When HgSe in P3221 (-2.25% uniaxial strain along [1-100], other dimensions held) is calculated with MGGAC, the calculated min. direct gap is 1.899 eV. As measured, unstrained HgSe (F-43m) has a band gap of 0.0 eV (zero-gap material).